DFT results

[DFT (r2SCAN)] ordered Ta0.6Nb0.4W [P2/m], (110) slab, 4.7 Å film: work function = 4.0 eV
[rev-vdW-DF2] ordered W0.5Mo0.5S0.5Te0.5Se [Cm]: hole mass (harmonic mean over directions) = 1.392 m_e, energy of mixing from WMoSSe3 and WMoSTe3 in the Pm structure = 2.485 meV/atom
[DFT-LDA] Ir2NbYSb2 [Pmn2_1]: calculated band gap = 0.6 eV
[DFT (PBEsol)] ZnCaSbH [R-3m], (11-20) slab, 10.8 Å film: ionization energy = 4.2 eV
[MACE-MPA-0+D3(BJ) (machine-learned potential)] MgTlO6I [P312], neutral He interstitial, 27-atom cell, from the pure elements: formation energy = 0.3 eV
[DFT (PBEsol)] AuAg2In [I4/mmm], (100) surface, 8.2 Å film (remark: doubtful): density of states within about 0.2 eV of the Fermi level = 0.381 states/eV per atom
[hybrid DFT (HSE06)] GdCsTe4 [P4/nbm], neutral Gd interstitial, 24-atom cell: calculated gap between filled and empty levels = 0.000 eV
[r²SCAN+D3(BJ)+SOC] SnYMg2N [P4/mmm], neutral vacant Sn site, 30-atom cell: density of states within about 0.4 eV of the Fermi level = 0.176 states/eV per atom
[LAK] V5Ru [Cmmm] (remark: doubtful: it includes the strain energy of another functional's geometry): formation energy = -0.2 eV per atom
[DFT (r2SCAN)] Mo3TaTi2, (110) surface slab, about 9 Å thick, with Nb for the outermost Ti: density of states within about 0.2 eV of the Fermi level = 0.804 states/eV per atom
[DFT (PBEsol)] AgPdSc2 [P4/mmm], (110) slab, 9.4 Å film: work function = 3.5 eV
[hybrid DFT (HSE06)] TiZr2SiO8 [Pm]: density = 4.454 g/cm³, mean distance to the nearest neighbour = 1.910 Å, lattice constant a = 4.816 Å, lattice constant b = 3.069 Å, lattice constant c = 9.749 Å, β of the conventional cell = 90.23 °
[DFT (PBEsol)] AlCu2BS4 [I-4], (100) slab, 10.1 Å film: calculated smallest direct gap = 0.805 eV
[DFT (PBEsol)] SnTaTi [I4/mmm]: volume = 19 Å³ per atom
[hybrid DFT (HSE06)] orthorhombic ZnCu2SiSe4, Cu-site Au, 1 in 8: lattice constant a = 7.790 Å, lattice constant b = 6.872 Å, lattice constant c = 6.522 Å, mean distance from the doped site to its 4 nearest neighbours = 2.583 Å, change in volume per atom = 1.355 %
[r²SCAN+SOC] Ba4As [R-3m], Rb substituting for Ba (12-fold site), 1 in 28 (remark: doubtful: it includes the strain energy of another functional's geometry): substitution energy = 0.0 eV